crystal & space group & system & theory & remark & energy relative to the P-3m1 order with 33% unlike pairs [meV/atom] \\
\hline
Al$_{3}$SbAs$_{2}$ & P$\bar{3}$m1, #164 & P3m1 ordering, 33% unlike pairs & SevenNet-0 (machine-learned potential) & - & 2.046 \\
Ba$_{3}$OS$_{2}$ & P$\bar{3}$m1, #164 & P3m1 ordering, 17% unlike pairs & LDA & doubtful: it includes the strain energy of another functional's geometry & -0.747 \\
Y$_{3}$As$_{2}$Bi & P$\bar{3}$m1, #164 & P$\bar{3}$m1 ordering, 17% unlike pairs & HSE06 & doubtful: it includes the strain energy of another functional's geometry & -3.329 \\
MgSr$_{2}$Te$_{3}$ & P$\bar{3}$m1, #164 & P3m1 ordering, 33% unlike pairs & AM05 & doubtful: it includes the strain energy of another functional's geometry & 0.027 \\
YSr$_{2}$O$_{3}$ & P$\bar{3}$m1, #164 & P3m1 ordering, 17% unlike pairs & SCAN+rVV10 & doubtful: it includes the strain energy of another functional's geometry & 11.69 \\
Pb$_{3}$S$_{2}$Te & P$\bar{3}$m1, #164 & P3m1 ordering, 33% unlike pairs & B1WC & doubtful: it includes the strain energy of another functional's geometry & 0.492 \\